Simulation summary

As2Ba2MgO8 (#14), interstitial Ag atom / SCAN / change in total magnetic moment of the cell on adding one Ag atom: 1 μB